Calculated properties

SG4 run on SrMg2Rh [No. 63] finished: density of states within about 0.4 eV of the Fermi energy = 0.518 states/eV per atom